{"formula": "Hf8S11ClSe4", "sg": "No. 156", "xc": "HSEsol", "theoretical largest gap near EF [eV]": 1.157, "theoretical occupied-unoccupied gap [eV]": 0.000}
{"formula": "BiBr3", "case": "sheet", "xc": "HSEsol", "theoretical largest gap near EF [eV]": 3.722, "theoretical occupied-unoccupied gap [eV]": 3.722}